First-principles data

Formula; Space group; Case; Method; Lowest q = 0 optical phonon frequency ν_opt (minus sign if imaginary) [1/cm]
tetragonal tantalum tetratelluride; P4/mcc; under uniaxial strain of +1.6% in the [001] direction, other dimensions fixed; PBEsol; 30.68